{"compound": "amorphous InGaZnO4", "system": "In atom (neighbours O at 2.06, 2.13, 2.13, 2.24 and 2.33 Å; nearest metal In at 3.22 Å; 2.09 Å from the defect) at an O vacancy (charge +1; the missing O was bonded to 2 In, 1 Ga and 1 Zn; nearest metals In at 1.8 Å, In at 2.1 Å, Ga at 2.1 Å, Zn at 2.7 Å and In at 3.1 Å)", "method": "HSE06 on r²SCAN geometries", "remark": "not checked against measurements; a learned potential made the glass; this method's Ga and In couplings were 30 to 70% too small in two measured radicals; the isotropic part lacks core polarization", "isotropic hyperfine parameter a for In-115 [MHz]": 1288, "smallest-magnitude principal value of the ¹¹⁵In hyperfine tensor [MHz]": 1246, "¹¹⁵In HFCC (intermediate-magnitude principal component) [MHz]": 1249, "strongest principal hyperfine coupling to the indium-115 nucleus [MHz]": 1368}
{"compound": "a-InGaZnO (In:Ga:Zn = 3:1:1)", "system": "In atom (neighbours O at 2.07, 2.07, 2.08, 2.24 and 2.37 Å; nearest metal Zn at 3.10 Å; 3.65 Å from the defect) at an O vacancy (charge +1; the missing O was bonded to 2 In and 1 Zn; nearest metals In at 1.5 Å, In at 2.5 Å, Zn at 2.7 Å, Ga at 3.2 Å and In at 3.5 Å)", "method": "r2SCAN meta-GGA", "remark": "not checked against measurements; a learned potential made the glass; this method's Ga and In couplings were 30 to 70% too small in two measured radicals; the isotropic part lacks core polarization; this form is never the stable one in HSE06", "isotropic hyperfine parameter a for In-115 [MHz]": 86.9, "smallest-magnitude principal value of the ¹¹⁵In hyperfine tensor [MHz]": 84.5, "¹¹⁵In HFCC (intermediate-magnitude principal component) [MHz]": 84.8, "strongest principal hyperfine coupling to the indium-115 nucleus [MHz]": 91.4}
{"compound": "a-InGaZnO (In:Ga:Zn = 1:2:1)", "system": "In atom (neighbours O at 2.15, 2.16, 2.19, 2.22, 2.27 and 2.29 Å; nearest metal Ga at 2.99 Å; 7.05 Å from the defect) at an O vacancy holding one H (charge 0; as H on metal; the missing O was bonded to 1 In and 2 Ga; nearest metals Ga at 1.9 Å, Ga at 1.9 Å, Zn at 3.0 Å, Ga at 3.1 Å and Ga at 3.2 Å)", "method": "LAK on r²SCAN geometries", "remark": "not checked against measurements; a learned potential made the glass; the isotropic part lacks core polarization; this form is never the stable one in HSE06", "isotropic hyperfine parameter a for In-115 [MHz]": 151, "smallest-magnitude principal value of the ¹¹⁵In hyperfine tensor [MHz]": 147, "¹¹⁵In HFCC (intermediate-magnitude principal component) [MHz]": 148, "strongest principal hyperfine coupling to the indium-115 nucleus [MHz]": 159}
{"compound": "a-InGaZnO (In:Ga:Zn = 1:4:1)", "system": "In atom (neighbours O at 2.08, 2.11, 2.14, 2.15 and 2.23 Å; nearest metal Ga at 3.08 Å; 2.6 Å from the defect) at an O vacancy (charge +1; the missing O was bonded to 3 In and 1 Ga; nearest metals Ga at 1.9 Å, In at 2.3 Å, In at 2.6 Å, In at 2.6 Å and Ga at 3.2 Å)", "method": "HSE06 on r²SCAN geometries", "remark": "not checked against measurements; a learned potential made the glass; this method's Ga and In couplings were 30 to 70% too small in two measured radicals; the isotropic part lacks core polarization; this form is never the stable one in HSE06", "isotropic hyperfine parameter a for In-115 [MHz]": 204, "smallest-magnitude principal value of the ¹¹⁵In hyperfine tensor [MHz]": 201, "¹¹⁵In HFCC (intermediate-magnitude principal component) [MHz]": 202, "strongest principal hyperfine coupling to the indium-115 nucleus [MHz]": 208}
{"compound": "a-InGaZnO (In:Ga:Zn = 1:3:6)", "system": "In atom (neighbours O at 2.09, 2.11, 2.13, 2.16 and 2.27 Å; nearest metal Ga at 2.94 Å; 3.9 Å from the defect) at an O vacancy (charge +1; the missing O was bonded to 2 Ga and 1 Zn; nearest metals Ga at 1.5 Å, Ga at 1.6 Å, Zn at 3.0 Å, Zn at 3.1 Å and Zn at 3.5 Å)", "method": "r2SCAN meta-GGA", "remark": "not checked against measurements; a learned potential made the glass; this method's Ga and In couplings were 30 to 70% too small in two measured radicals; the isotropic part lacks core polarization; this form is never the stable one in HSE06", "isotropic hyperfine parameter a for In-115 [MHz]": 147, "smallest-magnitude principal value of the ¹¹⁵In hyperfine tensor [MHz]": 144, "¹¹⁵In HFCC (intermediate-magnitude principal component) [MHz]": 144, "strongest principal hyperfine coupling to the indium-115 nucleus [MHz]": 152}
{"compound": "amorphous In-Ga-Zn oxide (In:Ga:Zn = 1:3:2)", "system": "In atom (neighbours O at 2.11, 2.12, 2.18, 2.19, 2.29 and 2.44 Å; nearest metal Ga at 2.97 Å; 2.44 Å from the defect) at an O vacancy (charge +1; the missing O was bonded to 1 In and 3 Ga; nearest metals Ga at 1.6 Å, Ga at 1.8 Å, Ga at 2.3 Å, In at 2.4 Å and Ga at 3.2 Å)", "method": "r2SCAN meta-GGA", "remark": "not checked against measurements; a learned potential made the glass; this method's Ga and In couplings were 30 to 70% too small in two measured radicals; the isotropic part lacks core polarization; this form is never the stable one in HSE06", "isotropic hyperfine parameter a for In-115 [MHz]": -43.7, "smallest-magnitude principal value of the ¹¹⁵In hyperfine tensor [MHz]": -41.7, "¹¹⁵In HFCC (intermediate-magnitude principal component) [MHz]": -43.9, "strongest principal hyperfine coupling to the indium-115 nucleus [MHz]": -45.5}
{"compound": "amorphous In-Ga-Zn oxide (In:Ga:Zn = 1:1:2)", "system": "In atom (neighbours O at 2.05, 2.13, 2.13, 2.14 and 2.21 Å; nearest metal In at 3.04 Å; 5.75 Å from the defect) at an O vacancy holding two H (charge +1; as H2; the missing O was bonded to 2 In and 2 Zn; nearest metals In at 2.1 Å, Zn at 2.3 Å, In at 2.6 Å, Zn at 3.0 Å and Ga at 3.4 Å)", "method": "LAK on r²SCAN geometries", "remark": "not checked against measurements; a learned potential made the glass; it may ionize in a larger cell; the isotropic part lacks core polarization; this form is never the stable one in HSE06", "isotropic hyperfine parameter a for In-115 [MHz]": 94.0, "smallest-magnitude principal value of the ¹¹⁵In hyperfine tensor [MHz]": 91.0, "¹¹⁵In HFCC (intermediate-magnitude principal component) [MHz]": 92.0, "strongest principal hyperfine coupling to the indium-115 nucleus [MHz]": 98.0}
{"compound": "indium zinc oxide (amorphous, 1 In per 3 Zn)", "system": "In atom (neighbours O at 2.07, 2.07, 2.16, 2.22 and 2.35 Å; nearest metal Zn at 3.16 Å; 4.99 Å from the defect) at an O vacancy (charge +1; the missing O was bonded to 2 In and 2 Zn; nearest metals Zn at 1.8 Å, In at 2.1 Å, Zn at 2.2 Å, In at 2.9 Å and Zn at 3.0 Å)", "method": "HSE06 on r²SCAN geometries", "remark": "not checked against measurements; a learned potential made the glass; it may ionize in a larger cell; this method's Ga and In couplings were 30 to 70% too small in two measured radicals; the isotropic part lacks core polarization; this form is never the stable one in HSE06", "isotropic hyperfine parameter a for In-115 [MHz]": 40.5, "smallest-magnitude principal value of the ¹¹⁵In hyperfine tensor [MHz]": 37.9, "¹¹⁵In HFCC (intermediate-magnitude principal component) [MHz]": 38.2, "strongest principal hyperfine coupling to the indium-115 nucleus [MHz]": 45.4}
{"compound": "a-InGaZnO (In:Ga:Zn = 5:1:6)", "system": "In atom (neighbours O at 2.10, 2.13, 2.15 and 2.17 Å; nearest metal Zn at 3.01 Å; 2.05 Å from the defect) with the most spin in its sphere at an O vacancy (charge +1; the missing O was bonded to 1 In and 3 Zn; nearest metals Zn at 1.8 Å, In at 2.0 Å, Zn at 2.5 Å, Zn at 2.8 Å and Zn at 3.7 Å)", "method": "LAK on r²SCAN geometries", "remark": "not checked against measurements; a learned potential made the glass; it may ionize in a larger cell; the isotropic part lacks core polarization; this form is never the stable one in HSE06", "isotropic hyperfine parameter a for In-115 [MHz]": 2798, "smallest-magnitude principal value of the ¹¹⁵In hyperfine tensor [MHz]": 2715, "¹¹⁵In HFCC (intermediate-magnitude principal component) [MHz]": 2723, "strongest principal hyperfine coupling to the indium-115 nucleus [MHz]": 2955}
{"compound": "indium zinc oxide (amorphous, 1 In per 5 Zn)", "system": "In atom (neighbours O at 2.07, 2.10, 2.12, 2.21 and 2.27 Å; nearest metal Zn at 2.98 Å; 4.36 Å from the defect) at interstitial H (charge 0; as H on metal; nearest metals Zn at 1.7 Å, Zn at 1.8 Å, Zn at 2.9 Å, Zn at 3.2 Å and Zn at 3.2 Å)", "method": "LAK on r²SCAN geometries", "remark": "a learned potential made the glass; the isotropic part lacks core polarization; this form is never the stable one in HSE06", "isotropic hyperfine parameter a for In-115 [MHz]": -28.6, "smallest-magnitude principal value of the ¹¹⁵In hyperfine tensor [MHz]": -26.9, "¹¹⁵In HFCC (intermediate-magnitude principal component) [MHz]": -28.9, "strongest principal hyperfine coupling to the indium-115 nucleus [MHz]": -29.9}
{"compound": "indium zinc oxide (amorphous, 5 In per 1 Zn)", "system": "In atom (neighbours O at 2.04, 2.06 and 2.07 Å; nearest metal Zn at 3.09 Å; 1.73 Å from the defect) with the most spin in its sphere at an O vacancy (charge +1; the missing O was bonded to 1 In and 2 Zn; nearest metals In at 1.7 Å, Zn at 2.1 Å, Zn at 2.7 Å, In at 3.6 Å and In at 3.6 Å)", "method": "LAK on r²SCAN geometries", "remark": "not checked against measurements; a learned potential made the glass; the isotropic part lacks core polarization; this form is never the stable one in HSE06", "isotropic hyperfine parameter a for In-115 [MHz]": 3474, "smallest-magnitude principal value of the ¹¹⁵In hyperfine tensor [MHz]": 3364, "¹¹⁵In HFCC (intermediate-magnitude principal component) [MHz]": 3366, "strongest principal hyperfine coupling to the indium-115 nucleus [MHz]": 3692}
{"compound": "a-InGaZnO (In:Ga:Zn = 2:1:1)", "system": "In atom (neighbours O at 2.13, 2.16, 2.22, 2.24, 2.25, 2.28 and 2.45 Å; nearest metal Ga at 3.00 Å; 3.58 Å from the defect) at an O vacancy holding one H (charge 0; as H on metal; the missing O was bonded to 3 In and 1 Ga; nearest metals In at 1.8 Å, In at 2.4 Å, Ga at 2.5 Å, In at 3.5 Å and In at 3.6 Å)", "method": "r2SCAN meta-GGA", "remark": "not checked against measurements; a learned potential made the glass; this method's Ga and In couplings were 30 to 70% too small in two measured radicals; the isotropic part lacks core polarization; this form is never the stable one in HSE06", "isotropic hyperfine parameter a for In-115 [MHz]": 80.0, "smallest-magnitude principal value of the ¹¹⁵In hyperfine tensor [MHz]": 76.2, "¹¹⁵In HFCC (intermediate-magnitude principal component) [MHz]": 76.9, "strongest principal hyperfine coupling to the indium-115 nucleus [MHz]": 86.7}